Computed values

rev-vdW-DF2//r²SCAN+rVV10 predicts that the reaction Ga(C2H5)3(g) + H* → Ga(C2H5)2* + C2H6(g) (exchange with a surface group; the molecule's C atom bonds to the surface group's H atom, and the rest of the molecule stays on the surface) at a surface P atom on H-covered InP(001)-2×2 (one H on each dimer, 1.39 nm² cell) (remark: not checked against measurements; includes a rearrangement after desorption) has a desorption energy of the gaseous product of -0.14 eV.